First-principles data

LC-ωPBE-D3(BJ)/SMD//B3LYP-D4 predicts that the HF + TiF3(NH2) reaction yielding NH3 + TiF4 in water (un-ionized molecules at 1 M in pure water, without explicit solvation) (remark: checked against only a few measurements; the continuum hydrates HF too weakly) has a ΔG of reaction (25 °C) of -84.0 kJ/mol. HSE06 on r2SCAN geometries predicts that an O atom (bonded to 4 In; 3.76 Å from the defect) at an O vacancy holding one H (charge -1; as H on metal; the missing O was bonded to 3 In; nearest metals In at 1.8 Å, In at 2.0 Å, In at 2.5 Å, Zn at 2.6 Å and In at 3.6 Å) in a-InGaZnO (In:Ga:Zn = 3:1:1) (remark: such values missed their lab check; a learned potential made the glass; metals trap two of the electrons, and in HSE06 such forms are almost never as stable as charge +1; the sign means little, as η is near 1) has a ¹⁷O quadrupole coupling constant (C_Q) of 3.12 MHz. r2SCAN+rVV10 predicts that the band of the O-H stretch of hydrogen-bonded OH bonded to two Hf (the 2nd highest in wavenumber of 3 such; one mode per cell) at the reacting site after the step (O)2HfCl2* + H2O → (O)2HfCl(OH)* + HCl (earlier: HfCl4 binds at O-H and loses Cl as HCl, then the grafted group loses Cl as HCl to another O-H) on hydroxylated monoclinic HfO2(-111), with 2.3 terminal OH and 2.3 bridging OH per nm² (1.3 nm² cell) (remark: such values missed their lab check in r2SCAN+rVV10; the product may have lower forms; rough for a hydrogen-bonded group) has an anharmonic frequency (Morse estimate) of 2860 1/cm. B3LYP-D4/C-PCM with no outer waters predicts that the C3H4N2 molecule in water (singlet, protonated at ring N; ligand, in any protonation state: pyrazole) has a highest harmonic vibrational frequency of 3608 1/cm. DFT (r2SCAN) predicts that an In atom (bonded to 4 O and 1 H; to 4 O without the defect; 1.97 Å from the defect) at an O vacancy holding two H (charge +2; as one H on metal and a hydroxyl; the missing O was bonded to 3 In and 1 Zn; nearest metals In at 1.9 Å, In at 2.3 Å, Zn at 2.6 Å, In at 2.8 Å and In at 3.4 Å) in amorphous In-Ga-Zn oxide (In:Ga:Zn = 10:1:1) (remark: not checked against measurements; a learned potential made the glass; without the cell's charged background, about 0.2 eV higher per unit of positive charge; with the core hole its sign may differ) has an In 1s binding energy shift without final-state effects, relative to the In average in the defect-free film of 0.25 eV and a defect-induced initial-state shift in the In 1s binding energy of the same atom of 0.20 eV. scalar-relativistic PBE0 gives an isolated pair of neutral N and Os atoms (lowest electronic state found, relative to the separate atoms) (remark: not checked against measurements) a potential energy of interaction with the atoms 0.2 Å apart of 8346.3 eV, a potential energy of interaction with the atoms 0.25 Å apart of 5117.3 eV, a potential energy of interaction with the atoms 0.3 Å apart of 3332.3 eV, a potential energy of interaction with the atoms 0.35 Å apart of 2232.4 eV, a potential energy of interaction with the atoms 0.4 Å apart of 1538.8 eV and a potential energy of interaction with the atoms 0.45 Å apart of 1092.7 eV. DFT (r2SCAN) predicts that H trapped at a vacancy of C in Ti2CN (space group I41/amd) (H next to 6 Ti, one N atom moved from its own site to a site of C) has a d_min(H-Ti) of 2.24 Å and a H offset from the closest perfect-lattice N position (a vacancy) of 0.01 Å. HSE06 on r2SCAN geometries gives a Zn atom (bonded to 4 O; 3.02 Å from the defect) at an O vacancy (charge 0; the missing O was bonded to 1 In and 3 Zn; nearest metals Zn at 1.4 Å, Zn at 1.8 Å, Zn at 1.9 Å, In at 2.3 Å and Zn at 3.0 Å) in amorphous indium zinc oxide with an atomic In:Zn ratio of 1:1 (remark: such values missed their lab check; a learned potential made the glass) a ⁶⁷Zn C_Q of 23.1 MHz. RPBE//rev-vdW-DF2 predicts that the reaction Al(N(CH3)2)2(Me-amd)* → Al(N(CH3)2)(Me-amd)* + N(CH3)2* on Al-terminated θ-CuAl2(001) (Me-amd: N,N'-dimethylacetamidinate) has a forward activation barrier from the adsorbed reactant of 0.62 eV and a transition-state level on the energy profile, with the gas-phase reactant as zero of 0.55 eV. r2SCAN + one-dimensional multiphonon theory with HSE06 coupling predicts that a Rh dopant on a Si site in beta-Si3N4 (spin-polarized, total moment 2 μB at charge state -1 and 3 μB at charge state -2) (remark: such values missed their lab check badly, and real capture can be far faster) has a direct multiphonon electron capture cross-section at 300 K, charge state -1 of 4.7e-22 cm². DFT (r2SCAN) gives interstitial H adjacent to the O self-interstitial in Hf1 O4 Zr1 (space group #7) (polar orthorhombic phase, Hf and Zr in alternate (001) planes, charge +1, at a 3-fold site of O, C1 symmetry, local vibrational mode: the 4th highest of 4, a bend or wag of H across its bond to O) (remark: may lie within the host's longitudinal optical band) a ν_harm of 816 1/cm. detailed balance with unit sticking on rev-vdW-DF2 gives AlCp adsorbed on Al/Ir-terminated IrAl(110) (remark: this method missed its lab check on binding energies) a log10 of the thermal desorption rate constant k_des in s⁻¹ at 200 °C of -18.3, a log10 of the thermal desorption rate constant k_des in s⁻¹ at 300 °C of -12.3 and a log10 of the thermal desorption rate constant k_des in s⁻¹ at 400 °C of -8.1. hybrid DFT (HSE06) predicts that interstitial Pt in corundum (Al2O3) (lowest-energy configuration for each charge state) (remark: the supercell may bias an open shell's anisotropy; not checked against measurements) has an E_f(strained) − E_f(unstrained) for q = +1 at EF = E_VBM, hydrostatic ΔV/V0 = -1.5% of 519 meV, an E_f(strained) − E_f(unstrained) for q = +1 at EF = E_VBM, hydrostatic ΔV/V0 = +1.5% of -507 meV, an E_form(ε_biax = -2%) − E_form(ε_biax = 0), (001) plane, q = +1, EF = EV of 979 meV, an E_form(ε_biax = +2%) − E_form(ε_biax = 0), (001) plane, q = +1, EF = EV of -789 meV, a formation enthalpy change of the defect in charge state +1 with uniaxial loading along [100] to -1% strain, preferred orientation, Fermi energy at the valence-band edge of 154 meV and a formation enthalpy change of the defect in charge state +1 with uniaxial loading along [100] to +1% strain, preferred orientation, Fermi energy at the valence-band edge of -150 meV. rev-vdW-DF2 predicts that the reaction Sc(N(CH3)2)* + H* → Sc* + HN(CH3)2* on Al/Sc-terminated Al3Sc(111) (remark: this method puts whole depositions too far uphill) has a reaction energy for separately adsorbed reactants and products of 0.98 eV. ωB97M-V/SMD//B3LYP-D4 gives the first transition state in the aqueous cleavage of the Si-Si bond of Si(SiH3)2(OH)-SiH3 (a cluster model of silicon) by F⁻ (4 further explicit waters, etchant at 1 mol/L, associative path; at this point: Si-F forms) a Si(central)–Si(leaving) Wiberg index of 0.95, an IAO charge on the central Si atom of 0.61 e, a charge of the departing Si atom in the intrinsic atomic orbital basis of 0.38 e and a WBI(Si–F, forming) of 0.14. r2SCAN+rVV10 with HSE06 band edges gives a C dopant on a Se site in monoclinic As2Se3 (space group #14) (4e Wyckoff site, 2 As neighbours, mean distance 2.41 Å) (remark: a further charge may be stable; a lower state may be missing) a highest stable charge state of 0.00 e and a lowest stable net charge of -2 e.